Crystal, System, Theory, Remark, Result
otherwise H-terminated Si(001)-2×1, "band of the umbrella of SiH3 bonded to Si (one mode per cell) at the reacting site after the step Si2H6(g) → Si2H5* + H* (at the two atoms of one dimer (bare Si and bare Si)), lateral cell size 2.4 nm²", DFT-PBEsol, "not checked against measurements; the product may have lower forms; rough, from few k-points", IR band intensity per simulation cell (sum over both field directions parallel to the surface) 300 km/mol
"hydroxylated α-cristobalite SiO2(101) (single silanols, 4.9 OH/nm²)", "band of the O-H stretch of OH bonded to Hf (the 3rd highest in wavenumber of 3 such; one mode per cell) at the reacting site before the step Hf-O-H* + HfCl4 → Hf-O-HfCl3* + HCl (earlier: HfCl4 binds at O-H and loses Cl as HCl, then H2O replaces the grafted group's Cl with OH, releasing HCl (three times)), lateral cell size 1.6 nm²", r²SCAN+rVV10, not checked against measurements, infrared intensity per cell for polarization perpendicular to the surface 20 km/mol